Calculated properties

According to RPBE//r2SCAN+rVV10, the reaction N-Ta(NtBu)(NEt2)2* + N2H4 → N-Ta(NtBu)(NEt2)(NHNH2)* + HNEt2 (co-reactant's ligand exchange; following N-H* + Ta(NtBu)(NEt2)3 → N-Ta(NtBu)(NEt2)2* + HNEt2; the grafted Ta is bonded to one NH of the surface) on β-Si3N4(0001) with 6.0 NH2 and 6.0 NH per nm² (1.50 nm² cell) (remark: not checked against measurements; includes a rearrangement after desorption) has a desorption energy of the gas-phase product of -1.75 eV.